Computed values

A (100)-oriented surface of tetragonal ordered In₀.₂Al₀.₈Sb [I-4m2] (8.8 Å thick film) was studied in PBEsol, where its ionization potential equals 4.78 eV. A (010)-oriented surface of monoclinic TlAuI₆ [C2/m] (11.2 Å thick film) was studied in optB88-vdW (remark: doubtful: it includes the strain energy of another functional's geometry), where its surface formation energy equals 0.19 J m⁻². Within r²SCAN+rVV10, neutral H in an interstitial position in orthorhombic CuPbAsS₃ [Pmn2₁] (24-atom supercell) is found to have a cell spin magnetic moment of 1 Bohr magnetons and a maximum spin magnetic moment on a single atom of 0.308 Bohr magnetons. Within rev-vdW-DF2, the (10-10) surface of Y3Ag2Al [P-3m1] (8.7 Å film) is found to have a mean density of states in a window of roughly ±0.2 eV centred on EF of 0.905 states/eV per atom. Within HSE06, a neutral vacancy on the Ta sublattice (17-fold site) in orthorhombic Ta₃GeN [Cmcm] (30-atom supercell, referenced to the pure elements) (remark: doubtful: it includes the strain energy of another functional's geometry) is found to have an E_f of 2.05 eV. Within PET-MAD-S 1.6 (machine-learned potential), a neutral vacancy on the Se sublattice (site 3 of 3) in a sheet of ordered In₀.₅Ga₀.₅Se₀.₇₅Te₀.₂₅ (32-atom supercell, referenced to the pure elements) is found to have an E_f of 2.32 eV. A (110)-oriented surface of tetragonal HfAuIn [I4/mmm] (4.8 Å thick film) was studied in HSE06, where its work function Φ equals 4.22 eV. Within HSE06, a film with its surfaces parallel to the (111) planes of ceric oxide (around 9 angstroms thick, outermost oxygen swapped out for selenium) is found to have an ionization potential of 7.32 eV. triclinic YBi₅Sc₂O₁₂ [P1] was studied in HSE06 (remark: doubtful: it includes the strain energy of another functional's geometry), where its mixing enthalpy with respect to R-3 Y₃ScO₆ and R-3 Bi₃ScO₆ equals 11.35 meV/atom. Within r2SCAN, a (0001)-oriented surface of hexagonal trilithium arsenide [P6₃/mmc] (3.9 Å thick film) is found to have a surface formation energy of 0.50 J m⁻². Within LDA, CdZn3STe3 [Amm2] is found to have an electron effective mass of 0.09 m_0. Within PBEsol, the (110) surface of AuCu2 [I4/mmm] (4.3 Å film) is found to have a surface formation energy of 1.34 J m⁻². Within r2SCAN, monoclinic ordered PbSnMg₀.₅Cd₀.₅Se₃ [C2] is found to have a formation energy of -0.68 eV/atom. Within r2SCAN, a neutral vacancy on the Mg sublattice in tetragonal ordered Mg₀.₅Hg₀.₅Se [I-42d] (32-atom supercell) is found to have a mean outward NN displacement Δr around the defect of -0.170 Å and a largest atomic shift in the host crystal of 0.172 Å. A (001)-oriented surface of tetragonal Cu₄MnTe₄ [I-42m] (5.9 Å thick film) was studied in HSE06 (remark: doubtful: it includes the strain energy of another functional's geometry), where its surface formation energy equals 0.41 J m⁻². Within r2SCAN, Cu4Bi4Hf2O8Se3S [Amm2] is found to have a theoretical bandgap energy of 0.73 eV. The (100) surface of KTlS [P21/m] (22.2 Å film) was studied in LDA, where its EA equals 2.23 eV. Within rMS-RPBEl, the (100) surface of CoNi3Al3 [Imm2] (6.6 Å film) is found to have a spin polarization near the Fermi level of -34.57 % and a maximum spin magnetic moment on a single atom of 1.811 Bohr magnetons. Neutral C in an interstitial position in orthorhombic ordered Hf₀.₂₅Zr₀.₇₅ [Pmm2] (supercell of 32 atoms, under zirconium-rich conditions) was studied in mBEEF (remark: doubtful: it includes the strain energy of another functional's geometry), where its E_f equals -2.02 eV. Within r²SCAN+D3(BJ), GaAl3P3Bi [R3m] is found to have a V/N of 22.7 Å3/atom. Within r²SCAN+SOC, a neutral N vacancy in HfZrCN [I-4m2] (32-atom cell, from the pure elements) (remark: doubtful: it includes the strain energy of another functional's geometry) is found to have an E_f of 3.90 eV. Within MS-PBEl, a neutral vacancy on the S sublattice (next to 2 Ta and 1 W) in a sheet of TaWS₂Se₂ (36-atom supercell) (remark: doubtful: the average over energy may be far from the value at the Fermi level itself, and can even change the other way) is found to have a mean density of states in a window of roughly ±0.4 eV centred on EF of 0.360 states/eV per atom. rhombohedral GeAs₂Te₄ [R-3m] was studied in TM, where its theoretical largest energy gap near the Fermi level equals 0.241 eV and its theoretical electronic gap between occupied and empty levels equals 0.241 eV. Within HSE06+D3(BJ), monoclinic Ti₂Sn₃S₆Se₄ [C2/m] is found to have a theoretical bandgap energy of 0.00 eV.